Relaxed structures from a DFT study of the reaction Ti(CH3)2Cp2* → Ti(CH3)2(Cp)* + (Cp)* on Si-terminated C54-TiSi2(111) precovered with 8.8 Cl per nm²

They can include metastable forms and reference structures, such as a clean host or a free molecule. Learned potentials proposed many of the starting structures, and made any amorphous part.

A slab (Cl16Si64Ti32), relaxed in rev-vdW-DF2 with the first 40 atoms held:
112
Lattice="13.9682 0 0 -5.9337 13.0041 0 0 0 27.5" pbc="T T F"
Si 10.981 0.555 6
Si 1.509 2.181 6
Si 6.006 3.806 6
Si 10.502 5.432 6
Si 1.03 7.057 6
Si 5.526 8.683 6
Si -3.946 10.308 6
Si 0.551 11.934 6
Si 8.08 1.548 6.934
Si -1.392 3.174 6.934
Si 3.104 4.799 6.934
Si 7.601 6.425 6.934
Si -1.871 8.05 6.934
Si 2.625 9.676 6.934
Si 7.122 11.301 6.934
Si -2.35 12.927 6.934
Ti 13.449 0.798 7.256
Ti 3.977 2.423 7.256
Ti 8.473 4.049 7.256
Ti -0.999 5.674 7.256
Ti 3.498 7.3 7.256
Ti 7.994 8.925 7.256
Ti -1.478 10.551 7.256
Ti 3.019 12.176 7.256
Ti 6.051 0.165 8.19
Ti 10.548 1.791 8.19
Ti 1.076 3.416 8.19
Ti 5.572 5.042 8.19
Ti 10.068 6.667 8.19
Ti 0.597 8.293 8.19
Ti 5.093 9.918 8.19
Ti -4.379 11.544 8.19
Si 1.948 1.04 8.512
Si 6.445 2.666 8.512
Si 10.941 4.291 8.512
Si 1.469 5.917 8.512
Si 5.965 7.542 8.512
Si -3.506 9.168 8.512
Si 0.99 10.793 8.512
Si 5.486 12.419 8.512
Si 8.471 0.446 9.404
Si 8.034 5.352 9.417
Si -1.487 6.978 9.449
Si 3.072 8.576 9.424
Si -1.891 11.822 9.436
Si -0.944 2.098 9.462
Si 3.48 3.684 9.451
Si 7.521 10.225 9.456
Si 8.775 2.946 9.636
Si 4.329 1.312 9.715
Si -0.653 4.596 9.74
Si 3.861 6.14 9.661
Si 8.337 7.852 9.708
Si -1.101 9.418 9.677
Si 7.917 12.672 9.731
Si 3.382 11.069 9.784
Si 11.088 0.664 10.514
Si 0.933 7.094 10.535
Si -4.025 10.417 10.542
Si 1.404 2.259 10.607
Si 5.869 3.882 10.617
Si 10.45 5.569 10.588
Si 5.48 8.73 10.673
Si 0.539 12.036 10.683
Ti 6.832 1.541 11.049
Ti 1.361 9.613 11.041
Ti 11.267 3.194 11.057
Ti 6.377 6.37 11.06
Ti -3.548 12.919 11.059
Ti 1.854 4.713 11.177
Ti -3.1 8.045 11.24
Ti 5.9 11.214 11.232
Ti 8.33 4.122 11.809
Ti 3.377 7.307 11.761
Ti -1.57 10.629 11.799
Ti 13.317 0.861 11.927
Si 9.35 1.629 11.905
Ti 3.783 2.429 11.974
Ti -1.139 5.735 12.036
Ti 7.938 9.004 12.007
Si -0.659 8.352 12.138
Si 4.768 0.065 12.22
Si -0.323 3.326 12.239
Si 8.745 6.59 12.18
Si 8.453 11.608 12.205
Ti 2.815 12.089 12.171
Si 4.341 5.044 12.274
Si 3.725 9.708 12.289
Si 10.988 0.101 12.873
Si 1.166 7.058 12.916
Si -3.778 10.211 13.091
Si 1.473 1.115 13.198
Si 10.405 4.505 13.197
Cl 7.116 2.627 13.285
Si 0.383 10.757 13.354
Cl 2.282 3.525 13.534
Si 6.51 5.233 13.482
Si 4.994 7.113 13.536
Cl 6.396 10.083 13.477
Cl -2.712 6.741 13.634
Cl 4.54 1.26 14.123
Cl 1.345 12.625 14.123
Cl -0.502 4.483 14.21
Cl 8.351 7.708 14.159
Cl 3.576 10.605 14.296
Cl 12.266 0.75 14.449
Cl 1.542 0.718 15.237
Cl 10.395 3.888 15.185
Cl 0.47 9.69 15.164
Cl -3.454 10.187 15.172
Cl 6.915 4.866 15.488
Cl 4.865 7.573 15.563
